First-principles data

Crystal, Case, Method, Remark, "log10 of the net turnover frequency in s⁻¹ at 150 °C, neglecting competing reactions", "log10 of the net turnover frequency in s⁻¹ at 250 °C, neglecting competing reactions", "log10 of the net turnover frequency in s⁻¹ at 350 °C, neglecting competing reactions", "log10 of the net turnover frequency in s⁻¹ at 450 °C, neglecting competing reactions"
"Si(100)-(2×1), with one H on each dimer atom, carrying the product of Mo(PhEt)2 → Mo(PhEt)* + PhEt (with further changes of bonds)", "reaction MoH2(PhEt)* + H2 → MoH3(PhEt·H)*, 1.18 nm² cell, gas at 10 Pa", transition-state theory on r²SCAN+rVV10, "not checked against measurements; a lower path may exist; the precursor's own reaction is doubtful; the product can fall back, so it assumes a further step that takes 1 s", -16.9, -15.7, -14.9, -14.3
clean TiC(100) surface, "reaction MoOCl4 → MoOCl3* + Cl*, 1.21 nm² cell, gas at 10 Pa", transition-state theory on r²SCAN+rVV10, "this method missed its lab check on sticking probabilities; the product can fall back, so it assumes a further step that takes 1 s", 1.9, 1.6, 1.3, 1.2